When cubic Ag3TlTiS4 (#215) is calculated with PET-OMat-S (machine-learned potential), the formation energy from the elements is -0.59 eV/atom.
When Y3Zr3Sb5As (Cm) is calculated with DFT-r2SCAN, the formation energy from the elements is -1.13 eV/atom.
We ran DFT-HSE06 on rhombohedral LaLuP2 (#166) (remark: doubtful: it includes the strain energy of another functional's geometry) and found that its formation energy from the elements is -1.75 eV/atom.
When tetragonal Ga2SnTe (#122) is calculated with DFT (LDA) (remark: doubtful: it includes the strain energy of another functional's geometry), the formation energy from the elements is -0.10 eV/atom.
When hexagonal RbAgSe (#194) is calculated with PET-OMat-S+D3(BJ) (machine-learned potential), the formation energy from the elements is -0.66 eV/atom.
We ran DFT-HSE06 on TaTiCN (Imm2) (remark: doubtful: it includes the strain energy of another functional's geometry) and found that its formation energy from the elements is -0.75 eV/atom.
When tetragonal ordered Hf0.75Zr0.25N (#123) is calculated with SCAN, the formation energy from the elements is -1.97 eV/atom.
When trigonal GeHf2C3 (#156) is calculated with r2SCAN-L, the formation energy from the elements is -0.14 eV/atom.
We ran DFT-r2SCAN on tetragonal FeCo4 (#87) and found that its formation energy from the elements is -0.03 eV/atom.
We ran LAK on rhombohedral LaCu2Al (#166) and found that its formation energy from the elements is -0.35 eV/atom.
We ran WC on tetragonal Ga4GeSb2Te (#121) (remark: doubtful: it includes the strain energy of another functional's geometry) and found that its formation energy from the elements is -0.13 eV/atom.
We ran r2SCAN-L on cubic MgPdTe (#216) and found that its formation energy from the elements is -0.67 eV/atom.
When Ca2AlC4 (I4/mmm) is calculated with DFT-PBEsol, the formation energy from the elements is 1.34 eV/atom.
When CuPb2P3 (Imm2) is calculated with AM05, the formation energy from the elements is 0.21 eV/atom.
When trigonal K2RhO2F (#164) is calculated with DFT-HSE06, the formation energy from the elements is -1.66 eV/atom.
When cubic AgBa2ReO6 (#225) is calculated with DFT-HSE06, the formation energy from the elements is -1.94 eV/atom.